DFT results

At the HSE06 level, Ba substituting for In (BaIn) in cubic indium sesquioxide (In(S$_{6}$) site, q = -1) shows a Ba-O bond length (3 nearest O atoms) of 2.50 Å and a Ba–O distance (4th to 6th nearest O atoms) of 2.58 Å.